DFT results

When Ba2LiO2F in R-3m is calculated with HSE06+BSE, the exciton binding energy (lowest direct state) is 1.210 eV, the first bright exciton energy E$_{X}$ is 3.828 eV and the n(589 nm) with excitonic effects is 1.836.
When tetrabromosilane in C2/c, no. 15 is calculated with HSE06+BSE, the exciton binding energy (lowest direct state) is 1.978 eV, the first bright exciton energy E$_{X}$ is 4.345 eV, the strong-absorption onset (α = 10 μm⁻¹) is 4.239 eV, the power reflection coefficient at 589 nm is 8.761 % and the index of refraction n for 589 nm light is 1.841.
When Ag$_{2}$GaBiGeO$_{6}$ in C2, no. 5 is calculated with HSE06+BSE, the exciton binding energy (lowest direct state) is 0.442 eV, the power reflection coefficient at 589 nm is 16.07 % and the index of refraction n for 589 nm light is 2.338.
We ran HSE06+BSE on Ba$_{3}$CaGe$_{2}$O$_{8}$ in P-3m1, no. 164 and found that its exciton binding energy (lowest direct state) is 0.816 eV, its first bright exciton energy E$_{X}$ is 5.237 eV and its n(589 nm) with excitonic effects is 1.913.
When Si2H2Cl4 in P21/c (+1% uniaxial strain along [001]) is calculated with HSE06+BSE, the exciton binding energy (lowest direct state) is 1.721 eV, the first bright exciton energy E$_{X}$ is 4.123 eV and the n(589 nm) with excitonic effects is 1.831.
When C$_{4}$H$_{5}$N$_{3}$O$_{5}$ in P-1, no. 2 is calculated with HSE06+BSE, the exciton binding energy (lowest direct state) is 2.909 eV and the first bright exciton energy E$_{X}$ is 2.553 eV.
We ran HSE06+BSE on ytterbium oxide chloride in R-3m, no. 166 (uniaxial strain ε = -2% along [11-20]) and found that its exciton binding energy (lowest direct state) is 0.907 eV, its first bright exciton energy E$_{X}$ is 5.819 eV and its n(589 nm) with excitonic effects is 1.984.
When BaSr$_{3}$Zr$_{4}$O$_{12}$ in P-42m, no. 111 is calculated with HSE06+BSE, the exciton binding energy (lowest direct state) is 0.525 eV and the n(589 nm) with excitonic effects is 2.183.